First-principles data

When the reaction O-H* + Ru(EtCp)2 → O-Ru(EtCp)* + EtCpH (Ru(EtCp)2 = bis(ethylcyclopentadienyl)ruthenium) at a full inhibitor layer of (dimethylamino)dimethyl(octyl)silane (bound by SiMe2(nOct)(NMe2) + H* → SiC10H23* + C2H7N; 2.8 per nm²), less one molecule per cell, on a-SiO2 slab with 4.1 surface OH per nm² (1.45 nm² slab cell, gas phase at 10 Pa) is calculated with transition-state theory on ωB97M-V//r2SCAN+rVV10 (remark: not checked against measurements; an unconfirmed saddle; one patch of a glass that a learned potential made; the reference layer relaxed to a lower form; the separated products may be too high; the slab has a lower form; with estimated vibrations), the log10 of the net turnover frequency in s⁻¹ at 150 °C, neglecting competing reactions is -19.8, the log10 of the net turnover frequency in s⁻¹ at 250 °C, neglecting competing reactions is -16.6 and the log10 of the net turnover frequency in s⁻¹ at 350 °C, neglecting competing reactions is -14.4.
We ran transition-state theory on rev-vdW-DF2//r2SCAN+rVV10 on the reaction HfCp(NMe2)3 → Hf(C5H5)(NMe2)2* + NMe2* (HfCp(NMe2)3 = (cyclopentadienyl)tris(dimethylamido)hafnium) at a full inhibitor layer of 1-octanethiol (bound by OctSH → C8H17S* + ½ H2; 6.1 per nm²), less one molecule per cell, on clean W(110) (1.48 nm² slab cell, gas phase at 10 Pa) (remark: not checked against measurements; from a constrained structure, not a true saddle; the final products' energy is unknown; the inhibitors move aside, over an unknown barrier; with estimated vibrations) and found that its log10 of the net turnover frequency in s⁻¹ at 150 °C, neglecting competing reactions is -110.0, its log10 of the net turnover frequency in s⁻¹ at 250 °C, neglecting competing reactions is -90.4 and its log10 of the net turnover frequency in s⁻¹ at 350 °C, neglecting competing reactions is -77.0.
We ran transition-state theory on optB88-vdW//r2SCAN+rVV10 on tetrakis(dimethylamido)hafnium adsorbed on a full inhibitor layer of aniline (bound by aniline → C6H6N* + ½ H2; 3.3 per nm²), less one molecule per cell, on clean Ru(10-10) (A = 0.92 nm² per cell) (remark: not checked against measurements; crowded by its periodic images; its electronic state is in doubt; r2SCAN+rVV10's magnetism here may be an artefact; with estimated vibrations) and found that its Arrhenius activation energy of molecular desorption at 250 °C is 1.33 eV, its log10 of the molecular desorption rate constant in s⁻¹ at 150 °C is 3.3, its log10 of the molecular desorption rate constant in s⁻¹ at 250 °C is 6.3 and its log10 of the molecular desorption rate constant in s⁻¹ at 350 °C is 8.4.
When Si2Cl6 adsorbed on a full inhibitor layer of aniline (bound by aniline → C6H6N* + ½ H2; 4.5 per nm²), less one molecule per cell, on clean (100) surface of TiN (A = 1.78 nm² per cell) is calculated with r2SCAN+rVV10 (remark: not checked against measurements; it binds more strongly between the inhibitors), the adsorption energy for molecular (undissociated) adsorption, negative if favourable is -0.55 eV.
When (cyclopentadienyl)tris(dimethylamido)hafnium adsorbed on a full inhibitor layer of 1-octanethiol (bound by OctSH + OH* → C8H17S* + H2O; 4.2 per nm²) on a-HfO2 slab with 6.7 surface OH per nm² (A = 1.19 nm² per cell) is calculated with optB88-vdW//r2SCAN+rVV10 (remark: not checked against measurements; one patch of a glass that a learned potential made), the adsorption energy for molecular (undissociated) adsorption, negative if favourable is -0.98 eV.
We ran transition-state theory on optB88-vdW//r2SCAN+rVV10 on the reaction Ru(PhEt)(Et-chd·H)* + H2 → Ru(Et-chd·H)(H2)* + PhEt (with further changes of bonds) on β-Si3N4(0001) with 6.0 OH and 6.0 NH per nm², carrying the product of O-H* + Ru(PhEt)(Et-chd) → O-Ru(PhEt)(Et-chd·H)* (1.50 nm² cell, gas at 10 Pa) (remark: not checked against measurements; a lower path may exist; from a constrained structure, not a true saddle; the ligand could probably leave far faster unaided; the slab has a lower form; with estimated vibrations) and found that its log10 of the rate constant from the adsorbed state in s⁻¹ at 250 °C is 1.3.
We ran transition-state theory on r2SCAN+rVV10 on tricarbonyl(trimethylenemethane)ruthenium adsorbed on clean Cu(100) (1.01 nm² slab cell, gas phase at 10 Pa) (remark: the adsorbed molecule has a nearly broken bond) and found that its lg θeq for molecular adsorption at 250 °C, with no reactions considered is 0.0.
We ran transition-state theory on ωB97M-V//r2SCAN+rVV10 on the reaction [C2H3O2]* + MoO2Cl2 → Cl* + [C2H3O2]MoO2Cl* at a full inhibitor layer of acetic acid (bound by AcOH + OH* → C2H3O2* + H2O; 4.1 per nm²) on amorphous MoO3 with 4.1 OH/nm² (model of the native oxide on Mo) (1.46 nm² slab cell, gas phase at 10 Pa) (remark: not checked against measurements; a structure isn't fully relaxed; from a constrained structure, not a true saddle; one patch of a glass that a learned potential made; the product can fall back, so it assumes a further step that takes 1 s; the reference layer relaxed to a lower form; with estimated vibrations) and found that its log10 of the net turnover frequency in s⁻¹ at 250 °C, neglecting competing reactions is -4.7, its log10 of the net turnover frequency in s⁻¹ at 400 °C, neglecting competing reactions is -6.9 and its log10 of the net turnover frequency in s⁻¹ at 550 °C, neglecting competing reactions is -8.2.